Computed values

formula & space group & case & theory & Sharvin conductance per unit area through the (001) plane [×10¹⁵ S/m²] & Sharvin conductance per unit area through the (100) plane [×10¹⁵ S/m²] & Sharvin conductance per unit area through the (110) plane [×10¹⁵ S/m²] & Sharvin conductance per unit area through the (101) plane [×10¹⁵ S/m²] & Sharvin conductance per unit area through the (111) plane [×10¹⁵ S/m²] \\
\hline
Zr₃Cu₄Si₆ & #139 & r2SCAN lattice parameters and atomic positions & DFT-PBEsol & 0.171 & 0.367 & 0.340 & 0.365 & 0.340 \\